First-principles data

Within rev-vdW-DF2//r2SCAN+rVV10, the reaction OH* + FC6H4NH2 → C6H5FN* + H2O on methylated a-SiO2 representing SiOCH, with surface densities of 2.8 nm⁻² for Si-CH3 and 1.4 nm⁻² for OH (in-plane cell area 1.45 nm²) (remark: r2SCAN+rVV10 missed its lab check on barriers; one patch of a glass that a learned potential made; the slab may have a lower form) is found to have an activation barrier from the adsorbed state of 1.81 eV and an ETS − E(separated reactants) of 0.90 eV. Within HSE06-D3(BJ)//r2SCAN+rVV10, the etch step (*Si)SiF3 + *Si-F → *Si-*Si + SiF4(g) (SiF4 leaving, with a neighbour's F; once the site has reacted with 2 F2) on Si(110) surface with each topmost Si atom bonded to one F atom (A_cell = 1.25 nm²) (remark: r2SCAN+rVV10 missed its lab check on barriers; a higher saddle may lie on the way; the saddle covers only a later part of the step) is found to have an activation barrier of 1.12 eV.